Simulation summary

MACE-MPA-0 (machine-learned potential) predicts that LuAuO2 (R-3m, no. 166) has a single-crystal elastic constant C44 of 21.39 GPa and a Poisson's ratio (Hill) of 0.357.
GGA-PBEsol gives Ta2Au (Fmmm) (on the lattice of Ta2Pd) a DOS within ~0.2 eV of EF of 0.627 states/eV per atom and a mean Fermi speed of 5.091 10⁵ m/s.
r²SCAN predicts that Y2CoPtB (P4/mmm) (+3% biaxial strain in the (110) plane, other dimensions held) (remark: without LO-TO splitting) has a maximum zone-center phonon frequency (no LO-TO splitting) of 642 1/cm.
r2SCAN+D3(BJ) predicts that ordered Sn0.5Si0.5P (Cm, no. 8) has an average distance between Si and its 4 nearest neighbours of 2.350 Å and an average distance between Sn and its 4 nearest neighbours of 2.547 Å.
GGA-PBEsol gives cubic CaSiO3 perovskite (+4.5% biaxial strain in the (110) plane) (remark: doubtful: two programs disagree under PBEsol) a static dielectric constant of 52.0. Measurements on unstrained CaSiO3 (wollastonite, P-1) find a static permittivity of 6.6 (ceramic, at 1 MHz).
LDA gives SrCaSn (F-43m) a directional harmonic mean hole mass ⟨1/mh*⟩⁻¹ of 0.451 m_0, a G_Hill of 18.66 GPa, a Hill Young's modulus EH of 46.99 GPa, a single-crystal elastic constant C11 of 63.89 GPa and a single-crystal elastic constant C12 of 16.77 GPa.
GGA-PBEsol predicts that TaMo2VSi4 (Pmm2, no. 25) has a V/N of 14.4 Å³/atom.
GGA-PBEsol predicts that TaFePtPd (I-4m2, no. 119) (+2% biaxial strain in the (001) plane, other dimensions held) has a min. optical phonon freq. at Γ (imag. as negative) of 105.4 1/cm.
GGA-PBEsol predicts that SrCa3Mg6Ga2 (R3m, no. 160) (remark: without LO-TO splitting) has a maximum zone-center phonon frequency (no LO-TO splitting) of 303 1/cm.
AM05 gives CsRbHBr (R3m, no. 160) a calculated E_gap of 3.20 eV.
HSE06+D3(BJ) gives Sc2SiGeS6 (R3, no. 146) a calculated minimum vertical band gap of 2.106 eV, a directional harmonic mean hole mass ⟨1/mh*⟩⁻¹ of 2.827 m_0, a G_Hill of 26.67 GPa, a Hill Young's modulus EH of 66.00 GPa, a single-crystal elastic constant C11 of 131.1 GPa and a single-crystal elastic constant C12 of 30.66 GPa.
HSE gives Pt2P3N (P21, no. 4) (-4.5% uniaxial strain along [010]) a calculated minimum vertical band gap of 1.278 eV.
PET-OMat-S (machine-learned potential) predicts that PdNi2Ge4 (R-3m, no. 166) (+3% biaxial strain in the (0001) plane) has an energy relative to the unstrained structure of 17.91 meV/atom and an avg. in-plane stress (+ = tension) of 5.779 GPa.
PET-OMAD-S (machine-learned potential) predicts that CaZnBi (I4/mmm) has a G_Hill of 7.83 GPa, a Hill Young's modulus EH of 22.13 GPa, a single-crystal elastic constant C11 of 52.55 GPa, a single-crystal elastic constant C12 of 49.48 GPa, a single-crystal elastic constant C13 of 25.05 GPa and a single-crystal elastic constant C33 of 76.79 GPa.
GGA-PBEsol predicts that TiSiC2 (P63mc, no. 186) has a directional harmonic mean hole mass ⟨1/mh*⟩⁻¹ of 0.699 m_0, a G_Hill of 76.22 GPa, a Hill Young's modulus EH of 201.2 GPa, a single-crystal elastic constant C11 of 343.9 GPa and a single-crystal elastic constant C12 of 125.1 GPa.
PET-MAD-S 1.6 (machine-learned potential) gives ZrNb5C6 (P4/mmm, no. 123) a single-crystal elastic constant C44 of 104.0 GPa, a Poisson's ratio (Hill) of 0.262, a longitudinal wave speed cL in a polycrystal of 7.773 km/s, a speed of sound (shear waves, polycrystal) of 4.415 km/s and a ΘD (elastic) of 645.6 K.